Simulation summary

Ge1 O3 S1 (P21/m, no. 11) by SevenNet-l3i5 (machine-learned potential) (remark: doubtful: it relaxed to a cell whose proportions differ from the given one's by over 8%) -> formation energy -1.10 eV/atom
NbFeSb (F-43m) by r²SCAN+rVV10 -> formation energy -0.27 eV/atom
nickel cobalt silicide NiCo2Si3 (P4/mmm, no. 123) by PET-OMat-S (machine-learned potential) -> formation energy -0.37 eV/atom
C1 Ge2 Pb1 Zr2 (I-4m2, no. 119) by PBEsol -> formation energy 0.05 eV/atom
tantalum lithium sulfide TaLiS2 (P63/mmc, no. 194) by r2SCAN -> formation energy -1.20 eV/atom
HfMoN2 (P4/mmm) by MACE-MPA-0 (machine-learned potential) -> formation energy -1.03 eV/atom
hafnium tantalum carbide HfTaC2 (P4/mmm, no. 123) by SevenNet-l3i5 (machine-learned potential) -> formation energy -0.84 eV/atom
scandium indium aluminum nitride Sc2In2AlN5 (R3m, no. 160) by PET-OMat-S (machine-learned potential) -> formation energy -0.86 eV/atom
kieserite-type MgH2SeO5 (C2/c, no. 15) by PW91 (remark: doubtful: it includes the strain energy of another functional's geometry) -> formation energy -1.32 eV/atom [expt.: MgH2SeO5 (phase not stated): formation enthalpy -1298.2 kJ/mol, or -1.495 eV/atom (powder, 298.15 K, solution calorimetry)]
Ga3P2As (P3m1) by r2SCAN (remark: doubtful: it includes the strain energy of another functional's geometry) -> formation energy -0.48 eV/atom
Ge1 Pt2 Si1 (Pmc21, no. 26) by SCAN (remark: doubtful: it includes the strain energy of another functional's geometry) -> formation energy -0.69 eV/atom
C1 N3 Ru1 W3 (P3m1, no. 156) by PBE (remark: doubtful: it includes the strain energy of another functional's geometry) -> formation energy 0.04 eV/atom